Relaxed structures from a DFT study of Ru on Al's site in InAl3P4 (P-43m)

They can include metastable forms and reference structures, such as a clean host or a free molecule. Learned potentials proposed many of the starting structures, and made any amorphous part.

A periodic cell (Al35In12P48Ru, atomic moments summing to 0.7 μB), relaxed in r2SCAN:
96
Lattice="5.5794 11.1589 5.5794 5.5794 5.5794 -11.1589 -5.5794 11.1589 -5.5794" pbc="T T T"
P 1.46 18.255 -15.191
Al 2.788 11.152 -13.94
Al -0.002 13.957 -13.944
Al 2.807 16.742 -13.923
P 4.127 12.599 -12.601
P 1.451 15.291 -12.606
P 4.118 23.773 -12.614
In -0.008 11.176 -11.162
Al 2.788 13.949 -11.157
In -0.019 16.79 -11.199
Al 2.82 19.514 -11.157
In 5.59 5.635 -11.109
In 5.573 11.127 -11.116
P 4.106 9.633 -9.657
P 1.453 12.62 -9.698
P -1.458 15.303 -9.721
P 4.136 15.282 -9.713
P 1.46 18.196 -9.712
P 4.134 20.869 -9.704
P 7.042 23.783 -9.687
Ru 5.582 8.399 -8.379
Al 2.773 11.146 -8.367
Al -2.797 11.161 -8.364
Al 5.585 13.942 -8.373
Al -0.006 13.964 -8.373
Al 2.792 16.732 -8.383
Al 8.375 16.734 -8.358
Al 5.579 19.529 -8.369
Al 2.79 22.314 -8.374
P 4.136 7.106 -7.125
P 7.052 9.622 -7.082
P 4.122 12.607 -7.053
P 1.429 9.711 -7.038
P -1.472 12.627 -7.031
P 1.46 15.286 -7.039
P 7.033 15.281 -7.031
P 4.106 18.204 -7.048
P 9.698 18.203 -7.025
P 1.453 20.866 -7.037
P 7.022 20.867 -7.031
P 4.108 23.787 -7.041
Al 2.781 2.796 -5.578
Al -2.793 8.376 -5.569
Al 2.787 8.384 -5.606
In 5.593 11.123 -5.631
In -0.008 11.172 -5.573
Al 2.797 13.941 -5.59
Al 8.371 13.949 -5.579
Al -2.783 13.968 -5.555
In 5.562 16.741 -5.595
In 0.017 16.758 -5.586
Al 2.786 19.536 -5.578
Al 8.339 19.518 -5.576
P 1.471 7.033 -4.136
P -1.453 9.705 -4.116
P 4.133 9.699 -4.146
P 1.47 12.614 -4.126
P 7.034 12.597 -4.142
P -1.422 15.29 -4.127
P 4.122 15.28 -4.133
P 9.705 15.291 -4.126
P 1.465 18.206 -4.11
P 7.008 18.192 -4.127
P 4.119 20.875 -4.127
Al -0.001 2.794 -2.78
Al 2.787 5.576 -2.786
Al 0.011 8.358 -2.788
Al 5.584 8.372 -2.8
Al 2.799 11.146 -2.801
Al 0.023 13.95 -2.789
Al 5.578 13.94 -2.804
Al -2.774 16.717 -2.796
Al 2.793 16.733 -2.788
Al 8.357 16.747 -2.808
Al 0.001 19.538 -2.776
Al 5.562 19.53 -2.791
P 4.126 7.04 -1.467
P 1.468 9.695 -1.455
P -1.428 12.617 -1.454
P 4.118 12.616 -1.466
P 7.032 15.285 -1.465
P 4.11 18.201 -1.455
P 1.453 4.125 -1.441
P 1.46 15.289 -1.447
P 1.447 20.886 -1.427
Al 2.797 8.361 0.003
In 0.025 11.16 0.005
In 5.577 11.165 -0.002
Al 2.795 13.949 0.002
In 5.574 16.742 -0.004
In 0.007 16.752 0.007
P 1.468 7.024 1.464
P 4.128 9.705 1.459
P 1.471 12.619 1.469
P 7.032 12.619 1.462
P 4.126 15.285 1.458

A periodic cell (Al35In12P48Ru, charge +2, atomic moments summing to 0.7 μB), relaxed in r2SCAN:
96
Lattice="5.5794 11.1589 5.5794 5.5794 5.5794 -11.1589 -5.5794 11.1589 -5.5794" pbc="T T T"
P 1.419 18.269 -15.219
Al 2.794 16.733 -13.905
P 4.114 12.605 -12.61
P 1.448 15.277 -12.608
P 4.112 23.764 -12.615
In -0.007 11.166 -11.161
Al 2.795 13.951 -11.146
In 0.032 16.746 -11.145
In 5.582 16.752 -11.15
Al 2.796 19.5 -11.141
P 1.466 12.603 -9.696
P 7.032 12.637 -9.697
P -1.461 15.296 -9.719
P 4.124 15.292 -9.704
P 1.455 18.204 -9.684
P 4.123 20.867 -9.717
P 4.183 9.63 -9.623
Al -0.013 8.38 -8.367
Ru 5.583 8.359 -8.363
Al 0.008 13.965 -8.365
Al 5.584 13.977 -8.366
Al 2.802 16.743 -8.358
Al 5.582 19.53 -8.369
Al 2.797 22.306 -8.365
Al 5.583 25.095 -8.37
Al 2.793 11.181 -8.324
P 4.163 7.099 -7.092
P 6.982 9.642 -7.106
P 1.455 9.707 -7.036
P -1.47 12.623 -7.032
P 4.13 12.642 -7.036
P 1.454 15.296 -7.026
P 7.041 15.294 -7.029
P 4.118 18.214 -7.031
P 1.458 20.869 -7.03
P 7.042 20.865 -7.019
P 4.118 23.781 -7.041
Al -2.788 8.375 -5.573
Al 2.787 8.417 -5.561
In 0.011 11.188 -5.573
In 5.549 11.184 -5.57
Al 8.369 13.949 -5.59
Al -2.782 14.003 -5.602
Al 2.795 13.972 -5.571
In 0.004 16.77 -5.583
In 5.579 16.752 -5.592
In 11.124 16.751 -5.591
Al 2.783 19.537 -5.572
Al 8.366 19.495 -5.595
P 1.46 7.039 -4.143
P -1.461 9.726 -4.126
P 4.138 9.712 -4.114
P 1.469 12.629 -4.12
P 7.057 12.603 -4.132
P -1.452 15.287 -4.121
P 4.138 15.301 -4.124
P 9.717 15.278 -4.129
P 1.458 18.203 -4.106
P 7.037 18.21 -4.112
P 4.123 20.87 -4.124
Al 2.792 5.597 -2.797
Al 0.008 8.384 -2.789
Al 5.582 8.378 -2.77
Al 2.794 11.176 -2.782
Al 0.018 13.962 -2.789
Al 5.584 13.953 -2.803
Al 2.793 16.74 -2.786
Al 8.368 16.728 -2.832
Al -0.011 19.536 -2.788
Al 2.786 22.32 -2.795
P 1.444 4.134 -1.469
P 4.111 7.049 -1.458
P 1.456 9.718 -1.457
P -1.453 12.634 -1.464
P 4.134 12.626 -1.46
P 1.46 15.291 -1.451
P 7.047 15.299 -1.465
P 4.117 18.207 -1.458
P 1.453 20.882 -1.434
In 0.035 5.607 -0.007
Al 2.792 8.39 -0.001
In 5.581 11.167 0
Al 2.796 13.954 -0.006
Al 8.364 13.95 -0.01
In 0.009 16.746 0
In 5.568 16.743 -0.014
P 4.125 15.289 1.449
P 4.125 9.716 1.458
P 1.461 12.63 1.453
P 7.044 12.621 1.455
P 1.466 18.2 1.46
Al 2.794 5.599 2.749
Al 2.78 11.161 2.779
Al 5.58 13.955 2.765
Al 2.787 16.728 2.786
P 4.125 12.629 4.102

A periodic cell (Al17In6P24Ru, charge +2, net moment 1 μB), relaxed in HSE06:
48
Lattice="-5.5794 -5.5794 5.5794 -5.5794 5.5794 5.5794 -5.5794 0 -11.1589" pbc="T T T"
P -6.994 1.534 -7.107
Al -8.377 -2.732 -5.602
In -11.125 0.001 -5.588
In -5.521 0.001 -5.57
Al -8.365 2.847 -5.555
P -7.041 -1.436 -4.142
P -9.702 1.469 -4.145
P -9.758 -4.034 -4.04
P -12.573 -1.527 -4.038
Ru -11.164 -2.783 -2.781
Al -8.363 0.031 -2.838
Al -2.789 -0.015 -2.79
Al -11.16 2.791 -2.789
Al -5.586 2.789 -2.761
Al -13.958 0.026 -2.742
P -7.023 -4.115 -1.461
P -9.746 -1.523 -1.537
P -4.119 -1.469 -1.463
P -7.046 1.434 -1.455
P -9.707 4.109 -1.451
P -15.284 -1.441 -1.438
P -12.624 1.473 -1.436
Al -8.362 -2.837 0.011
In -11.199 0.002 0.006
In -5.576 -0.017 -0.012
In -0.057 0 -0.013
Al -8.361 2.774 0.003
P -7.047 -1.463 1.433
P -9.689 1.422 1.438
P -9.71 -4.113 1.476
P -12.622 -1.434 1.484
P -4.136 1.464 1.462
P -7.04 4.113 1.459
Al -2.787 -0.002 2.732
Al -5.575 -2.79 2.759
Al -13.954 0.001 2.849
Al -8.369 -0.03 2.788
Al -11.145 2.783 2.766
Al -5.598 2.782 2.809
P -7.03 -4.11 4.104
P -9.691 -1.464 4.141
P -4.121 -1.436 4.1
P -7.053 1.424 4.141
Al -8.378 -2.835 5.568
In -11.16 -0.017 5.586
Al -8.38 2.775 5.577
P -9.694 1.434 7.035
P -7.032 4.11 7.032

A periodic cell (Al17In6P24Ru, charge +1), relaxed in HSE06:
48
Lattice="-5.5794 -5.5794 5.5794 -5.5794 5.5794 5.5794 -5.5794 0 -11.1589" pbc="T T T"
P -6.984 1.512 -7.084
Al -8.382 -2.746 -5.582
In -11.142 -0.004 -5.58
In -5.55 0.008 -5.586
Al -8.361 2.832 -5.574
P -9.764 -4.061 -4.065
P -12.553 -1.51 -4.058
P -7.033 -1.44 -4.136
P -9.699 1.467 -4.144
Ru -11.164 -2.791 -2.784
Al -13.944 0.007 -2.751
Al -8.377 0.009 -2.829
Al -2.79 -0.005 -2.791
Al -11.161 2.789 -2.789
Al -5.588 2.791 -2.773
P -7.022 -4.124 -1.454
P -9.766 -1.513 -1.519
P -4.121 -1.463 -1.459
P -7.052 1.436 -1.462
P -9.705 4.113 -1.451
P -15.29 -1.442 -1.441
P -12.627 1.471 -1.435
Al -8.376 -2.825 -0.004
In -11.178 -0.003 -0.005
In -5.587 -0.015 -0.008
In -0.031 0.012 0.006
Al -8.367 2.776 0.002
P -7.053 -1.469 1.44
P -9.702 1.434 1.447
P -9.71 -4.118 1.468
P -12.624 -1.431 1.472
P -4.139 1.455 1.454
P -7.038 4.116 1.455
Al -2.779 0.011 2.748
Al -5.573 -2.791 2.772
Al -13.961 0.012 2.83
Al -8.369 -0.017 2.789
Al -11.152 2.787 2.779
Al -5.59 2.788 2.799
P -7.032 -4.117 4.111
P -9.685 -1.469 4.138
P -4.117 -1.433 4.107
P -7.04 1.436 4.133
Al -8.363 -2.824 5.585
In -11.151 -0.015 5.584
Al -8.374 2.778 5.578
P -9.688 1.436 7.04
P -7.034 4.113 7.031

A periodic cell (Al17In6P24Ru, net moment 1 μB), relaxed in HSE06:
48
Lattice="-5.5794 -5.5794 5.5794 -5.5794 5.5794 5.5794 -5.5794 0 -11.1589" pbc="T T T"
P -7.042 -1.438 -9.686
P -7.074 1.532 -7.083
P -9.709 -1.455 -7.017
Al -8.337 -2.774 -5.581
In -5.574 0.06 -5.642
Al -8.404 2.806 -5.574
In -11.165 -5.519 -5.521
In -11.18 -0.054 -5.523
P -6.995 -1.425 -4.159
P -9.67 -4.049 -4.07
P -9.715 1.447 -4.124
P -12.619 -1.53 -4.027
Ru -11.162 -2.826 -2.789
Al -13.965 -0.006 -2.759
Al -8.357 -0.007 -2.822
Al -2.791 0.002 -2.789
Al -11.161 2.79 -2.79
P -9.704 -1.534 -1.552
P -6.996 -4.127 -1.461
P -4.12 -1.462 -1.456
P -12.608 1.45 -1.455
P -7.043 1.453 -1.472
P -9.698 4.14 -1.472
In -11.141 -0.054 -0.06
Al -8.354 -2.807 -0.027
In -5.596 -0.01 -0.011
Al -8.375 2.79 -0.013
P -9.693 -4.117 1.443
P -12.611 -1.453 1.439
P -9.704 1.426 1.422
P -7.048 -1.466 1.45
P -4.163 1.453 1.463
P -7.042 4.119 1.456
Al -11.157 -2.792 2.779
Al -5.586 -2.789 2.8
Al -13.918 0.014 2.789
Al -8.371 -0.005 2.789
Al -2.821 0.013 2.792
Al -11.139 2.79 2.761
Al -5.603 2.79 2.817
P -7.049 -4.115 4.137
P -9.694 -1.468 4.126
P -7.038 1.427 4.157
P -4.165 4.151 4.158
Al -8.386 -2.804 5.607
In -11.141 -0.011 5.588
Al -8.366 2.792 5.594
P -9.699 1.456 7.052

A periodic cell (Al17In6P24Ru, charge -1, net moment 2 μB), relaxed in HSE06:
48
Lattice="-5.5794 -5.5794 5.5794 -5.5794 5.5794 5.5794 -5.5794 0 -11.1589" pbc="T T T"
P -7.026 -1.421 -9.686
Al -8.352 0.063 -8.347
P -9.672 -1.442 -7.039
P -7.05 1.561 -7.027
Al -8.33 -2.805 -5.608
In -5.61 0.056 -5.615
In -11.131 -5.523 -5.548
In -11.181 -0.068 -5.548
Al -8.411 2.774 -5.55
P -9.693 -4.019 -4.131
P -7.018 -1.45 -4.142
P -9.726 1.416 -4.099
Ru -11.161 -2.791 -2.789
Al -5.579 -2.787 -2.797
Al -13.926 -0.062 -2.809
Al -8.396 -0.062 -2.771
Al -2.791 -0.002 -2.789
Al -11.16 2.783 -2.789
Al -5.609 2.789 -2.811
P -12.597 1.417 -1.481
P -7.063 1.449 -1.47
P -9.713 4.16 -1.473
P -7.018 -4.12 -1.439
P -9.693 -1.564 -1.444
P -4.12 -1.462 -1.446
Al -8.344 -2.788 0.034
In -11.138 -0.066 -0.034
In -5.597 0 -0.008
Al -8.394 2.8 -0.019
P -9.715 1.447 1.439
P -4.144 1.459 1.443
P -7.043 4.119 1.446
P -9.704 -4.128 1.462
P -7.014 -1.454 1.488
P -12.648 -1.442 1.459
Al -5.553 -2.79 2.81
Al -8.371 0.012 2.789
Al -13.966 0.064 2.767
Al -5.585 2.793 2.797
P -7.038 -4.125 4.117
P -9.726 -1.456 4.092
P -7.026 1.445 4.14
P -4.144 4.128 4.142
Al -8.398 -2.789 5.549
In -11.142 -0.001 5.585
Al -8.347 2.8 5.599
P -7.049 -1.564 7.026
P -9.678 1.45 7.049

A periodic cell (Al17In6P24Ru, charge -2, net moment 3 μB), relaxed in HSE06:
48
Lattice="-5.5794 -5.5794 5.5794 -5.5794 5.5794 5.5794 -5.5794 0 -11.1589" pbc="T T T"
P -7.029 -1.441 -9.698
Al -8.362 0.006 -8.321
P -7.04 1.47 -7.057
P -9.71 -1.469 -7.011
Al -8.381 -2.838 -5.556
In -5.639 0.014 -5.606
Al -8.36 2.742 -5.601
P -9.703 -4.108 -4.1
P -12.619 -1.481 -4.103
P -7.048 -1.466 -4.108
P -9.711 1.445 -4.119
Ru -11.162 -2.796 -2.789
Al -5.597 -2.786 -2.782
Al -8.392 -0.014 -2.755
Al -2.792 0.01 -2.79
Al -11.16 2.776 -2.79
P -7.047 -4.129 -1.453
P -9.699 -1.483 -1.478
P -12.61 1.447 -1.462
P -7.027 1.477 -1.459
P -9.712 4.138 -1.46
P -4.126 -1.452 -1.448
Al -8.387 -2.753 -0.016
In -16.68 0.014 0.025
In -11.124 -0.036 -0.042
In -5.589 0.009 0.008
Al -8.387 2.799 -0.008
P -9.701 -4.135 1.437
P -12.609 -1.467 1.432
P -7.036 4.129 1.448
P -7.034 -1.455 1.477
P -9.719 1.468 1.462
P -4.116 1.452 1.454
Al -13.96 0.006 2.74
Al -11.156 -2.787 2.759
Al -5.586 -2.786 2.82
Al -8.371 0.021 2.791
Al -5.566 2.794 2.782
P -7.039 -4.136 4.142
P -9.708 -1.456 4.103
P -7.025 1.471 4.118
Al -8.352 -2.754 5.596
In -11.151 0.009 5.569
In -5.616 -0.035 5.617
Al -8.356 2.8 5.59
P -9.715 1.475 7.04
Al -8.348 -0.015 8.334
P -9.693 -1.466 9.688

A periodic cell (Al17In6P24Ru, charge +3), relaxed in HSE06:
48
Lattice="-5.5794 -5.5794 5.5794 -5.5794 5.5794 5.5794 -5.5794 0 -11.1589" pbc="T T T"
P -7.007 1.583 -7.131
Al -8.386 -2.714 -5.616
In -11.121 0.013 -5.578
In -5.512 -0.009 -5.534
Al -8.371 2.864 -5.527
P -7.066 -1.432 -4.127
P -9.71 1.481 -4.132
P -12.609 4.114 -4.119
P -9.758 -3.982 -3.997
P -12.603 -1.53 -4.011
Ru -11.171 -2.758 -2.772
Al -2.792 -0.01 -2.78
Al -8.363 0.054 -2.824
Al -11.167 2.794 -2.778
Al -13.977 0.05 -2.735
Al -5.594 2.801 -2.744
P -7.051 -4.09 -1.468
P -9.739 -1.518 -1.539
P -4.117 -1.461 -1.456
P -15.28 -1.44 -1.434
P -7.043 1.447 -1.437
P -12.632 1.484 -1.43
P -9.723 4.114 -1.439
Al -8.359 -2.819 0.03
In -11.219 0.014 0.015
In -5.57 -0.006 -0.006
In -0.08 -0.016 -0.032
Al -8.367 2.78 0.012
P -7.043 -1.443 1.44
P -9.684 1.423 1.447
P -9.72 -4.093 1.486
P -12.625 -1.422 1.501
P -4.119 1.488 1.491
P -7.054 4.12 1.47
Al -2.789 -0.013 2.737
Al -5.581 -2.776 2.759
Al -8.38 -0.039 2.799
Al -11.145 2.788 2.77
Al -5.617 2.784 2.824
Al -13.966 -0.007 2.864
P -7.031 -4.088 4.112
P -4.136 -1.423 4.102
P -9.712 -1.448 4.154
P -7.077 1.422 4.154
Al -8.395 -2.82 5.563
In -11.182 -0.003 5.595
Al -8.389 2.78 5.591
P -9.712 1.445 7.037

A periodic cell (Al17In6P24Ru, charge -3, net moment 2 μB), relaxed in HSE06:
48
Lattice="-5.5794 -5.5794 5.5794 -5.5794 5.5794 5.5794 -5.5794 0 -11.1589" pbc="T T T"
P -7.037 -1.421 -9.685
Al -8.377 0.026 -8.296
P -7.077 1.503 -7.051
P -9.709 -1.479 -7.002
Al -8.352 -2.845 -5.557
In -5.648 0.045 -5.633
Al -8.39 2.734 -5.601
In -11.091 -5.534 -5.527
In -11.206 -0.071 -5.506
P -9.667 -4.073 -4.105
P -7.03 -1.46 -4.114
P -9.719 1.434 -4.102
P -12.572 -1.538 -4.039
Ru -11.164 -2.905 -2.786
Al -5.589 -2.785 -2.791
Al -2.793 0.022 -2.79
Al -11.161 2.773 -2.791
Al -8.406 -0.046 -2.746
P -7.037 -4.122 -1.457
P -9.741 -1.54 -1.543
P -12.6 1.436 -1.478
P -7.04 1.482 -1.464
P -9.707 4.158 -1.473
P -4.126 -1.443 -1.445
In -11.11 -0.072 -0.08
Al -8.401 -2.731 -0.049
In -5.598 0.022 0.008
Al -8.395 2.815 -0.014
P -9.696 -4.125 1.427
P -12.611 -1.477 1.421
P -9.721 1.465 1.447
P -7.036 4.14 1.447
P -7.04 -1.45 1.475
P -4.126 1.46 1.456
Al -13.946 0.025 2.715
Al -11.157 -2.784 2.756
Al -5.587 -2.785 2.824
Al -8.371 0.037 2.791
Al -5.574 2.795 2.792
P -9.701 -1.453 4.106
P -7.02 1.467 4.133
P -4.132 4.12 4.114
P -7.046 -4.127 4.151
Al -8.336 -2.732 5.629
In -11.143 0.022 5.569
Al -8.348 2.812 5.597
P -9.703 1.479 7.047
Al -8.33 -0.046 8.324

A periodic cell (Al17In6P24Ru, charge -1), relaxed in HSE06:
48
Lattice="-5.5794 -5.5794 5.5794 -5.5794 5.5794 5.5794 -5.5794 0 -11.1589" pbc="T T T"
P -7.048 -1.418 -9.677
P -7.128 1.551 -7.06
P -9.71 -1.465 -7.003
In -5.598 0.087 -5.666
Al -8.303 -2.791 -5.588
Al -8.439 2.789 -5.566
In -11.142 -5.491 -5.495
In -11.197 -0.088 -5.487
P -6.979 -1.423 -4.162
P -9.618 -4.026 -4.091
P -9.728 1.434 -4.102
P -12.603 -1.56 -3.984
Ru -11.165 -2.913 -2.789
Al -13.959 -0.033 -2.772
Al -8.362 -0.034 -2.805
Al -2.791 0.016 -2.791
Al -11.161 2.795 -2.789
P -9.717 -1.568 -1.599
P -6.99 -4.123 -1.468
P -4.118 -1.451 -1.453
P -12.594 1.437 -1.475
P -7.044 1.463 -1.482
P -9.692 4.16 -1.48
Al -8.364 -2.78 -0.059
In -11.119 -0.09 -0.1
In -5.606 0.001 -0.009
Al -8.383 2.8 -0.02
P -9.685 -4.112 1.425
P -12.607 -1.462 1.423
P -9.711 1.423 1.411
P -7.05 -1.465 1.452
P -4.172 1.456 1.467
P -7.043 4.128 1.452
Al -11.151 -2.788 2.765
Al -5.591 -2.789 2.813
Al -13.906 0.027 2.754
Al -8.37 0.008 2.789
Al -2.836 0.028 2.826
Al -11.132 2.793 2.756
Al -5.61 2.792 2.823
P -9.69 -1.466 4.127
P -7.057 -4.111 4.153
P -7.033 1.424 4.17
P -4.185 4.154 4.163
Al -8.375 -2.779 5.64
In -11.134 0.001 5.586
Al -8.36 2.802 5.602
P -9.697 1.463 7.061

A periodic cell (Al17In6P24Ru, charge -2, net moment 1 μB), relaxed in HSE06:
48
Lattice="-5.5794 -5.5794 5.5794 -5.5794 5.5794 5.5794 -5.5794 0 -11.1589" pbc="T T T"
P -7.029 -1.394 -9.674
Al -8.368 0.082 -8.315
P -9.671 -1.447 -7.021
P -7.106 1.588 -6.998
Al -8.288 -2.816 -5.62
In -5.626 0.091 -5.631
In -11.107 -5.49 -5.525
In -11.199 -0.099 -5.512
Al -8.447 2.765 -5.529
P -9.633 -3.991 -4.153
P -12.573 -1.608 -4.063
P -7.003 -1.441 -4.142
P -9.742 1.405 -4.075
Ru -11.158 -2.938 -2.782
Al -5.572 -2.779 -2.799
Al -13.9 -0.089 -2.817
Al -8.412 -0.09 -2.754
Al -2.786 0.016 -2.786
Al -11.157 2.791 -2.787
Al -5.605 2.797 -2.815
P -9.738 -1.608 -1.507
P -12.571 1.408 -1.496
P -7.067 1.456 -1.475
P -9.707 4.186 -1.477
P -7.012 -4.108 -1.438
P -4.115 -1.448 -1.442
In -11.112 -0.097 -0.063
Al -8.364 -2.752 -0.001
In -5.601 0.016 -0.001
Al -8.396 2.816 -0.023
P -12.642 -1.444 1.449
P -9.713 1.454 1.435
P -4.145 1.473 1.447
P -7.04 4.131 1.448
P -9.694 -4.114 1.455
P -7.017 -1.449 1.489
Al -13.948 0.083 2.742
Al -5.552 -2.783 2.821
Al -8.369 0.027 2.794
Al -5.586 2.799 2.809
P -7.041 -4.111 4.134
P -9.718 -1.452 4.101
P -4.151 4.136 4.148
P -7.023 1.451 4.154
Al -8.368 -2.751 5.591
In -11.132 0.016 5.587
Al -8.339 2.816 5.611
P -9.667 1.456 7.062

A periodic cell (Al17In6P24Ru, charge +2, net moment 1 μB), relaxed in DD-RSH-CAM:
48
Lattice="-5.5794 -5.5794 5.5794 -5.5794 5.5794 5.5794 -5.5794 0 -11.1589" pbc="T T T"
P -6.996 1.541 -7.113
Al -8.378 -2.73 -5.601
In -11.126 -0.003 -5.585
In -5.522 0.005 -5.575
Al -8.364 2.849 -5.556
P -7.042 -1.437 -4.141
P -9.7 1.472 -4.144
P -9.756 -4.028 -4.034
P -12.575 -1.533 -4.032
Ru -11.164 -2.784 -2.781
Al -8.364 0.03 -2.84
Al -2.789 -0.015 -2.79
Al -11.161 2.79 -2.789
Al -5.587 2.789 -2.76
Al -13.957 0.025 -2.74
P -7.024 -4.113 -1.463
P -9.744 -1.53 -1.544
P -4.117 -1.472 -1.466
P -7.049 1.435 -1.457
P -9.705 4.106 -1.453
P -15.282 -1.442 -1.439
P -12.626 1.477 -1.437
Al -8.363 -2.838 0.01
In -11.199 -0.001 0.002
In -5.576 -0.017 -0.012
In -0.057 0.004 -0.009
Al -8.361 2.774 0.003
P -7.05 -1.466 1.435
P -9.688 1.422 1.439
P -9.708 -4.111 1.479
P -12.625 -1.435 1.488
P -4.135 1.466 1.464
P -7.042 4.111 1.462
Al -2.786 0 2.73
Al -5.574 -2.79 2.758
Al -8.369 -0.03 2.788
Al -11.144 2.783 2.765
Al -5.599 2.783 2.81
Al -13.956 0.003 2.85
P -7.031 -4.108 4.102
P -9.688 -1.467 4.138
P -4.118 -1.437 4.096
P -7.054 1.424 4.14
Al -8.377 -2.836 5.569
In -11.159 -0.017 5.585
Al -8.379 2.774 5.577
P -9.691 1.435 7.037
P -7.034 4.108 7.033

A periodic cell (Al17In6P24Ru, charge +1), relaxed in DD-RSH-CAM:
48
Lattice="-5.5794 -5.5794 5.5794 -5.5794 5.5794 5.5794 -5.5794 0 -11.1589" pbc="T T T"
P -6.984 1.517 -7.088
Al -8.384 -2.746 -5.581
In -11.141 -0.006 -5.579
In -5.55 0.009 -5.588
Al -8.359 2.832 -5.575
P -9.765 -4.057 -4.061
P -12.554 -1.513 -4.054
P -7.034 -1.441 -4.135
P -9.696 1.47 -4.143
Ru -11.165 -2.79 -2.784
Al -8.379 0.008 -2.829
Al -2.79 -0.005 -2.791
Al -11.161 2.788 -2.789
Al -5.588 2.79 -2.773
Al -13.943 0.006 -2.75
P -7.024 -4.122 -1.456
P -9.766 -1.517 -1.523
P -4.119 -1.466 -1.461
P -7.055 1.437 -1.464
P -9.702 4.11 -1.454
P -15.288 -1.444 -1.442
P -12.631 1.474 -1.436
Al -8.377 -2.825 -0.006
In -11.179 -0.004 -0.007
In -5.587 -0.015 -0.009
In -0.03 0.013 0.007
Al -8.367 2.776 0.002
P -7.055 -1.471 1.442
P -9.7 1.435 1.448
P -9.708 -4.115 1.47
P -12.627 -1.432 1.476
P -4.137 1.458 1.456
P -7.041 4.115 1.458
Al -2.777 0.013 2.748
Al -5.572 -2.79 2.772
Al -13.963 0.014 2.83
Al -8.369 -0.017 2.789
Al -11.152 2.787 2.778
Al -5.59 2.788 2.8
P -7.034 -4.115 4.109
P -9.682 -1.473 4.136
P -4.114 -1.434 4.104
P -7.042 1.436 4.132
Al -8.361 -2.824 5.587
In -11.15 -0.015 5.583
Al -8.374 2.778 5.578
P -9.685 1.438 7.042
P -7.036 4.111 7.034

A periodic cell (Al17In6P24Ru, net moment 1 μB), relaxed in DD-RSH-CAM:
48
Lattice="-5.5794 -5.5794 5.5794 -5.5794 5.5794 5.5794 -5.5794 0 -11.1589" pbc="T T T"
P -7.045 -1.439 -9.684
P -7.085 1.536 -7.085
P -9.706 -1.458 -7.019
Al -8.332 -2.774 -5.583
In -5.575 0.064 -5.646
Al -8.409 2.806 -5.571
In -11.163 -5.515 -5.517
In -11.18 -0.059 -5.521
P -6.995 -1.425 -4.159
P -9.659 -4.045 -4.069
P -9.715 1.448 -4.12
P -12.627 -1.532 -4.022
Ru -11.162 -2.827 -2.789
Al -13.968 -0.005 -2.758
Al -8.354 -0.006 -2.822
Al -2.791 0.003 -2.789
Al -11.161 2.792 -2.79
P -9.696 -1.537 -1.556
P -6.997 -4.125 -1.462
P -4.117 -1.465 -1.46
P -12.608 1.451 -1.458
P -7.044 1.456 -1.473
P -9.695 4.138 -1.475
In -11.14 -0.058 -0.063
Al -8.353 -2.807 -0.026
In -5.596 -0.011 -0.011
Al -8.375 2.791 -0.013
P -9.691 -4.116 1.444
P -12.613 -1.456 1.441
P -9.704 1.426 1.422
P -7.05 -1.467 1.453
P -4.163 1.455 1.464
P -7.044 4.117 1.459
Al -11.156 -2.792 2.778
Al -5.587 -2.789 2.8
Al -13.916 0.013 2.789
Al -8.371 -0.004 2.789
Al -2.823 0.013 2.792
Al -11.14 2.789 2.76
Al -5.603 2.79 2.819
P -7.051 -4.113 4.136
P -9.691 -1.47 4.123
P -7.039 1.427 4.157
P -4.165 4.151 4.158
Al -8.388 -2.804 5.607
In -11.14 -0.011 5.589
Al -8.365 2.792 5.594
P -9.698 1.459 7.054

A periodic cell (Al17In6P24Ru, charge -1, net moment 2 μB), relaxed in DD-RSH-CAM:
48
Lattice="-5.5794 -5.5794 5.5794 -5.5794 5.5794 5.5794 -5.5794 0 -11.1589" pbc="T T T"
P -7.029 -1.42 -9.683
Al -8.355 0.063 -8.345
P -9.669 -1.446 -7.039
P -7.063 1.565 -7.022
Al -8.321 -2.806 -5.614
In -5.611 0.058 -5.617
In -11.129 -5.521 -5.547
In -11.183 -0.07 -5.548
Al -8.419 2.774 -5.544
P -9.68 -4.016 -4.137
P -7.018 -1.45 -4.141
P -9.727 1.414 -4.092
Ru -11.162 -2.791 -2.789
Al -5.58 -2.787 -2.796
Al -8.393 -0.062 -2.767
Al -2.791 -0.003 -2.789
Al -11.16 2.785 -2.789
Al -5.61 2.788 -2.814
P -12.595 1.415 -1.487
P -7.064 1.453 -1.471
P -9.709 4.159 -1.476
P -7.02 -4.119 -1.44
P -9.68 -1.567 -1.438
P -4.117 -1.466 -1.449
Al -8.336 -2.788 0.04
In -11.135 -0.067 -0.035
In -5.597 -0.001 -0.009
Al -8.395 2.801 -0.019
P -9.715 1.45 1.441
P -4.143 1.46 1.444
P -7.045 4.117 1.449
P -9.701 -4.127 1.463
P -7.012 -1.453 1.494
P -12.65 -1.444 1.459
Al -5.553 -2.791 2.813
Al -8.371 0.014 2.79
Al -13.963 0.064 2.765
Al -5.585 2.793 2.797
P -7.041 -4.124 4.117
P -9.727 -1.457 4.085
P -7.027 1.448 4.14
P -4.143 4.126 4.141
Al -8.405 -2.789 5.543
In -11.142 -0.002 5.585
Al -8.346 2.801 5.599
P -7.062 -1.566 7.02
P -9.678 1.454 7.05
Al -8.35 -0.062 8.347
